Computed values

formula & space group & system & method & remark & result \\
\hline
intermetallic La6Pd13Zn4 & No. 229 & structure optimized with r2SCAN & LAK + Boltzmann transport with a constant relaxation time & the same calculation in r2SCAN missed its lab check on Hall coefficients for a constant mean free path & low-field ordinary Hall constant at 295 K (positive if hole-like) 4.89 ×10⁻¹⁰ m³/C \\
intermetallic KAu4In2 & No. 140 & structure optimized with r2SCAN & r2SCAN+SOC + Boltzmann transport with a constant mean free path & the same calculation in r2SCAN missed its lab check; so anisotropic that a polycrystal's value can lie far from the mean & ordinary RH at 295 K (H ∥ a, low-field limit, negative if electron-like) -2.06 ×10⁻¹⁰ m³/C; initial slope dρ_H/dB of the ordinary Hall resistivity at 295 K for B ∥ c (negative if electron-like) 3.25 ×10⁻¹⁰ m³/C; orientationally averaged weak-field ordinary Hall coefficient at 295 K -0.290 ×10⁻¹⁰ m³/C \\
A15 Nb3Os & No. 223 & structure optimized with r2SCAN & HSE06 + Boltzmann transport with a constant relaxation time & the same calculation in r2SCAN missed its lab check on Hall coefficients for a constant mean free path & low-field ordinary Hall constant at 295 K (positive if hole-like) -0.187 ×10⁻¹⁰ m³/C \\
intermetallic InBi & No. 129 & structure optimized with r2SCAN & LAK + Boltzmann transport with a constant relaxation time & the same calculation in r2SCAN missed its lab check on Hall coefficients for a constant mean free path; without dispersion, so weakly bound layers or chains may lie too far apart; the mean Hall coefficient's sign depends on the scattering that is assumed & ordinary RH at 295 K (H ∥ a, low-field limit, negative if electron-like) -7.50 ×10⁻¹⁰ m³/C; initial slope dρ_H/dB of the ordinary Hall resistivity at 295 K for B ∥ c (negative if electron-like) -5.74 ×10⁻¹⁰ m³/C; orientationally averaged weak-field ordinary Hall coefficient at 295 K -6.91 ×10⁻¹⁰ m³/C \\
intermetallic Hf2Zn & No. 139 & structure optimized with r2SCAN & r2SCAN+SOC + Boltzmann transport with a constant relaxation time & the same calculation in r2SCAN missed its lab check on Hall coefficients for a constant mean free path & ordinary RH at 295 K (H ∥ a, low-field limit, negative if electron-like) -3.54 ×10⁻¹⁰ m³/C; initial slope dρ_H/dB of the ordinary Hall resistivity at 295 K for B ∥ c (negative if electron-like) -2.34 ×10⁻¹⁰ m³/C; orientationally averaged weak-field ordinary Hall coefficient at 295 K -3.14 ×10⁻¹⁰ m³/C \\
Nb5Ge3 (niobium germanide) & No. 140 & structure optimized with r2SCAN & r2SCAN+SOC + Boltzmann transport with a constant mean free path & the same calculation in r2SCAN missed its lab check & ordinary RH at 295 K (H ∥ a, low-field limit, negative if electron-like) -5.37 ×10⁻¹⁰ m³/C; initial slope dρ_H/dB of the ordinary Hall resistivity at 295 K for B ∥ c (negative if electron-like) 0.058 ×10⁻¹⁰ m³/C; orientationally averaged weak-field ordinary Hall coefficient at 295 K -3.56 ×10⁻¹⁰ m³/C \\
V3B4 (vanadium boride) & No. 71 & r2SCAN-relaxed structure, a < b < c & r2SCAN + Boltzmann transport with a constant mean free path & this method missed its lab check & ordinary RH at 295 K (H ∥ a, low-field limit, negative if electron-like) -2.24 ×10⁻¹⁰ m³/C; weak-field ordinary Hall coefficient at 295 K with the magnetic field along the b axis -0.600 ×10⁻¹⁰ m³/C; initial slope dρ_H/dB of the ordinary Hall resistivity at 295 K for B ∥ c (negative if electron-like) -1.43 ×10⁻¹⁰ m³/C; orientationally averaged weak-field ordinary Hall coefficient at 295 K -1.42 ×10⁻¹⁰ m³/C \\
Hf2Ga & I4/mcm & - & r2SCAN + Boltzmann transport with electron-phonon scattering & this method missed its lab check on Hall coefficients for a constant mean free path & ordinary RH at 295 K (H ∥ a, low-field limit, negative if electron-like) 1.02 ×10⁻¹⁰ m³/C; initial slope dρ_H/dB of the ordinary Hall resistivity at 295 K for B ∥ c (negative if electron-like) 4.92 ×10⁻¹⁰ m³/C; orientationally averaged weak-field ordinary Hall coefficient at 295 K 2.32 ×10⁻¹⁰ m³/C; Hall mobility μH limited by electron-phonon scattering (T = 295 K, from orientationally averaged quantities) 6.4 cm² V⁻¹ s⁻¹ \\
LuRuB4 & Pbam & r2SCAN structure, axes c < a < b & r2SCAN + Boltzmann transport with a constant relaxation time & this method missed its lab check on Hall coefficients for a constant mean free path & ordinary RH at 295 K (H ∥ a, low-field limit, negative if electron-like) -4.20 ×10⁻¹⁰ m³/C; weak-field ordinary Hall coefficient at 295 K with the magnetic field along the b axis -4.67 ×10⁻¹⁰ m³/C; initial slope dρ_H/dB of the ordinary Hall resistivity at 295 K for B ∥ c (negative if electron-like) -9.12 ×10⁻¹⁰ m³/C; orientationally averaged weak-field ordinary Hall coefficient at 295 K -6.00 ×10⁻¹⁰ m³/C \\
intermetallic ZrSn2 & No. 70 & r2SCAN-relaxed structure, a < b < c & r2SCAN + Boltzmann transport with a constant mean free path & this method missed its lab check; the mean Hall coefficient's sign depends on the scattering that is assumed & ordinary RH at 295 K (H ∥ a, low-field limit, negative if electron-like) 2.88 ×10⁻¹⁰ m³/C; weak-field ordinary Hall coefficient at 295 K with the magnetic field along the b axis 2.01 ×10⁻¹⁰ m³/C; initial slope dρ_H/dB of the ordinary Hall resistivity at 295 K for B ∥ c (negative if electron-like) 0.851 ×10⁻¹⁰ m³/C; orientationally averaged weak-field ordinary Hall coefficient at 295 K 1.92 ×10⁻¹⁰ m³/C \\
Ni4Au2Si7 (nickel gold silicide) & No. 12 & relaxed using the r2SCAN functional, b the shortest axis and a the longest & r2SCAN + Boltzmann transport with a constant relaxation time & this method missed its lab check on Hall coefficients for a constant mean free path; so anisotropic that a polycrystal's value can lie far from the mean & orientationally averaged weak-field ordinary Hall coefficient at 295 K 7.76 ×10⁻¹⁰ m³/C \\
rock-salt YAs & Fm-3m & r2SCAN structure & LAK + Boltzmann transport with a constant mean free path & the same calculation in r2SCAN missed its lab check; the mean Hall coefficient's sign depends on the scattering that is assumed & low-field ordinary Hall constant at 295 K (positive if hole-like) -24.2 ×10⁻¹⁰ m³/C \\